First-principles data

A pair made of N incorporated on the C sublattice and P incorporated on the C sublattice in 4H-silicon carbide (4H polytype, charge +1, spin 1/2, on the hexagonal site of C and the hexagonal site of C, about C1 symmetry, nucleus: Si with 4 C at 1.87 to 1.89 Å, 2.76 Å from the atom with the most spin) was studied in PBEsol on HSE06 geometries (remark: sensitive to the k-mesh), where its net spin on the atom (in its Voronoi cell) equals 0.040 electrons.
Within r2SCAN on HSE06 geometries, a pair made of a substitutional Sb atom and the N interstitial in c-silicon (charge +1, spin 1/2, about Cs symmetry, nucleus: Si with 4 Si at 2.34 to 2.36 Å, 5.7 Å from the atom with the most spin, mean of 2 alike) (remark: sensitive to the k-mesh) is found to have a net spin on the atom (in its Voronoi cell) of 0.012 electrons.
Within HSE, F on O's site in HfO2 (Pca21) (charge 0, spin 1/2, on the O site with 3 Hf at a mean 2.10 Å, about C1 symmetry, nucleus: Hf with 7 O at 2.06 to 2.25 Å, 3.16 Å from the atom with the most spin) (remark: this charge is never the stable one; the electron may be partly the host's own) is found to have a net spin on the atom (in its Voronoi cell) of 0.217 electrons, a net s spin on the atom (in its PAW sphere) of 0.001 electrons, a net p spin on the atom (in its PAW sphere) of 0.004 electrons and a net d spin on the atom (in its PAW sphere) of 0.174 electrons.
Within PBEsol on HSE06 geometries, C incorporated on the Si sublattice in β-silicon nitride (P63/m) (charge -3, spin 1/2, about C1 symmetry, nucleus: Si with 4 N at 1.73 to 1.77 Å, 3.03 Å from the atom with the most spin) (remark: this charge is never the stable one) is found to have a net spin on the atom (in its Voronoi cell) of 0.028 electrons.
Within DD-PBE0 on HSE06 geometries, Au on Si's site in alpha-quartz SiO2 (P3221) (charge 0, spin 1/2, about C1 symmetry, nucleus: Si with 4 O at 1.60 to 1.65 Å, 4.81 Å from the atom with the most spin) is found to have a net spin on the atom (in its Voronoi cell) of -0.004 electrons.